Simulation summary

Cu2ZnSnS4 (Pmn21), -2.4% biaxial strain in the (010) plane by HSE06 -> longest distance from Cu to its first shell of neighbours 2.330 Å, strain normal to the (010) plane 2.143 %